KScS2 (space group P-3m1) by DFT (r2SCAN) (remark: without LO-TO splitting) -> ω_max(Γ) 345 cm⁻¹